Cl on O's site next to N on O's site in alpha-Al2O3 in R-3c (charge +2) was studied in DFT-r2SCAN, where its Bader charge of O (mean over 2 atoms 3.6 Å from the defect's centre) equals -1.67 e, its Bader charge of Al (one atom 3.7 Å from the defect's centre) equals 2.49 e and its Bader charge of O (one atom 3.9 Å from the defect's centre) equals -1.66 e.

Within r2SCAN on r2SCAN+rVV10 geometries, an O atom (bonded to C and Si, and to Si of the surface) of intact adsorbed SiMe3(OEt) on amorphous SiO<sub>2</sub> after drying, with 1.4 free OH/nm² and exposed, strained Si centers (coverage 0.69 per nm²) (remark: one small patch, and a learned potential made the glass; the surface is metastable, as it has a lower form) is found to have a Bader charge of O (ground state) of -1.44 e, a Bader charge of O (with the core hole, counting its charge) of -0.85 e and an adsorbate's gain of Bader electrons with the core hole (which overstates the charge transfer) of 0.12.

An Ir substitutional on Hf in monoclinic hafnium(IV) oxide (charge -3) was studied in DFT-r2SCAN, where its Bader charge of O (one atom 3.1 Å from the defect's centre, the higher in value of 2 sorts there) equals -1.23 e, its Bader charge of O (mean over 2 atoms 3.2 Å from the defect's centre) equals -1.30 e, its Bader charge of Hf (one atom 3.5 Å from the defect's centre) equals 2.64 e, its Bader charge of O (one atom 3.5 Å from the defect's centre) equals -1.36 e, its Bader charge of Hf (mean over 2 atoms 3.6 Å from the defect's centre) equals 2.64 e and its Bader charge of O (one atom 4.0 Å from the defect's centre) equals -1.30 e.